compound  symmetry  method  bulk modulus K [GPa]
Cr4GeC2As  P-6m2, #187  PET-OMat-S (machine-learned potential)  175
CuAgZnSnS4  I-4, #82  r²SCAN  70